formula	space group	case	method	remark	result
ordered Sn₀.₈Ge₀.₂	I4/m	-	r2SCAN	doubtful: a reported test of magnetic order or of stability may not show what is said of it	near-Fermi-level density of states (DOS, window half-width ≈ 0.4 eV) 0.546 states/eV per atom; maximum phonon frequency at Γ (simulation cell) 111.7 cm-1
ZrTa₃Si₄Te₄	I4mm	-1.2% biaxial strain in the (001) plane	r2SCAN+D3(BJ)-ATM+SOC	-	near-Fermi-level density of states (DOS, window half-width ≈ 0.4 eV) 0.347 states/eV per atom; strain-induced change in total energy 4.359 meV/atom; average in-plane stress (tensile positive) -2.793 GPa